Simulation summary

the reaction CH3C(C)CCH* → CH3CC* + CHC* on Ru(0001) was studied in harmonic transition-state theory on r2SCAN+rVV10//rev-vdW-DF2 (remark: the same calculation in rev-vdW-DF2 missed its lab check on barriers), where its log10(k1/s⁻¹), forward step, T = 200 °C equals 0.6, its log10(k1/s⁻¹), forward step, T = 300 °C equals 2.9, its log10(k1/s⁻¹), forward step, T = 400 °C equals 4.5 and its 300 °C reverse rate constant per site at unit coverages, log10(k/s⁻¹) equals 1.2.

MoO(C6H6)* dissociation to Mo(C6H6)* + O* at the (321) surface of molybdenum was studied in harmonic transition-state theory on RPBE//rev-vdW-DF2 (remark: only an estimate, as no saddle converged), where its log10(k1/s⁻¹), forward step, T = 200 °C equals 5.6, its log10(k1/s⁻¹), forward step, T = 300 °C equals 6.9, its log10(k1/s⁻¹), forward step, T = 400 °C equals 7.8 and its 300 °C reverse rate constant per site at unit coverages, log10(k/s⁻¹) equals 9.0.